Computed values

We ran r²SCAN-D4//ωB97X-D3(BJ) on the metathesis reaction IrCl3 + SiH2Cl2 → IrHCl2 + SiHCl3 in the gas phase (remark: not checked against measurements; strong spin-orbit coupling is left out) and found that its reaction enthalpy at 298 K is -112.1 kJ/mol. We ran PW6B95-D3(BJ)//ωB97X-D3(BJ) on the gas-phase oxygen transfer Rh(hfac)(CO)2 + N2O → RhO(hfac)(CO)2 + N2 (hfac: hexafluoroacetylacetonate) (remark: the same calculation in ωB97M-V missed its lab check on transition metals' reaction enthalpies; a species has a lower, rearranged form) and found that its reaction enthalpy at 298 K is 96.5 kJ/mol. When the gas-phase protolysis MoClF5 + HCl → MoCl2F4 + HF is calculated with PW6B95-D3(BJ)//ωB97X-D3(BJ) (remark: the same calculation in ωB97M-V missed its lab check on transition metals' reaction enthalpies), the reaction enthalpy at 298 K is 21.8 kJ/mol. When the gas-phase protolysis Ni(acac)2 + HN(CH3)2 → Ni(N(CH3)2)(acac) + Hacac (Hacac: acetylacetone (enol), acac: acetylacetonate) is calculated with r²SCAN-D4//ωB97X-D3(BJ) (remark: the same calculation in ωB97M-V missed its lab check on transition metals' reaction enthalpies; a ground state's spin is unsure), the reaction enthalpy at 298 K is 94.0 kJ/mol. We ran ωB97M-V//ωB97X-D3(BJ) on the gas-phase ligand-exchange reaction (C5H5)Mo(CO)2(C3H5) + SiH2Cl2 → (C5H5)Mo(CO)2H + SiHCl2CH2CHCH2 (remark: not checked against measurements) and found that its reaction enthalpy at 298 K is 125.5 kJ/mol, its Gibbs energy of reaction at 100 °C and 1 bar is 110.2 kJ/mol, its Gibbs energy of reaction at 200 °C and 1 bar is 106.6 kJ/mol, its Gibbs energy of reaction at 300 °C and 1 bar is 103.0 kJ/mol and its Gibbs energy of reaction at 400 °C and 1 bar is 99.4 kJ/mol. We ran PW6B95-D3(BJ)//ωB97X-D3(BJ) on the metathesis reaction ScH2Cl + BH3 → ScH3 + BH2Cl in the gas phase (remark: not checked against measurements) and found that its reaction enthalpy at 298 K is 131.8 kJ/mol. When the protonolysis reaction WOCl4(g) + HBr(g) → WOBrCl3(g) + HCl(g) is calculated with CCSD(T)//ωB97X-D3(BJ) (remark: the same calculation in ωB97M-V missed its lab check on transition metals' reaction enthalpies), the reaction enthalpy at 298 K is -2.5 kJ/mol. We ran PBE0-D3(BJ)//ωB97X-D3(BJ) on the gas-phase ligand exchange Ni(CH2CHCH2)Cp + Al(N(CH3)2)3 → Ni(N(CH3)2)Cp + Al(CH2CHCH2)(N(CH3)2)2 (remark: not checked against measurements) and found that its reaction enthalpy at 298 K is 106.8 kJ/mol. When the gas-phase ligand exchange SnH3Cl + BH3 → SnH4 + BH2Cl is calculated with PW6B95-D3(BJ)//ωB97X-D3(BJ) (remark: not checked against measurements), the reaction enthalpy at 298 K is -16.6 kJ/mol. We ran r²SCAN-D4//ωB97X-D3(BJ) on the metathesis reaction NbBr5 + SiH2Cl2 → NbHBr4 + SiHBrCl2 in the gas phase (remark: not checked against measurements) and found that its reaction enthalpy at 298 K is 16.5 kJ/mol. We ran ωB97M-V//ωB97X-D3(BJ) on the gas-phase ligand exchange Co(tmeda)Cl2 + Al(C2H5)3 → Co(tmeda)(C2H5)Cl + Al(C2H5)2Cl (tmeda: tetramethylethylenediamine) (remark: not checked against measurements) and found that its reaction enthalpy at 298 K is 26.2 kJ/mol, its Gibbs energy of reaction at 100 °C and 1 bar is 24.0 kJ/mol, its Gibbs energy of reaction at 200 °C and 1 bar is 23.3 kJ/mol, its Gibbs energy of reaction at 300 °C and 1 bar is 22.5 kJ/mol and its Gibbs energy of reaction at 400 °C and 1 bar is 21.7 kJ/mol. When the protonolysis reaction SiF(NH2)3(g) + NH3(g) → Si(NH2)4(g) + HF(g) is calculated with r²SCAN-D4//ωB97X-D3(BJ), the reaction enthalpy at 298 K is 97.3 kJ/mol.